We ran MACE-MPA-0 (machine-learned potential) on a neutral Al vacancy defect (Vac(Al)) (6-fold site) in monoclinic ordered In0.5Ga0.5AlO3 (space group Cm) (30-atom cell, from the pure elements) and found that its ΔEf is 11.77 eV.
We ran r2SCAN+rVV10 on TaNbW2Se6S2 (space group Pm) (remark: doubtful: it includes the strain energy of another functional's geometry) and found that its formation energy per atom is -0.84 eV/atom.
We ran PBE on the B1 scandium mononitride(001) surface (11.3 Å film) and found that its avg. NN distance rNN is 2.209 angstrom, its film thickness measured between the outermost atomic centers is 8.937 angstrom and its minimum nearest-neighbour distance is 2.185 angstrom.
When Si substituting for As in As (space group Cmce) (1 in 24) is calculated with PBE+D3(BJ), the DOS near EF (about ±0.4 eV) is 0.170 states/eV per atom.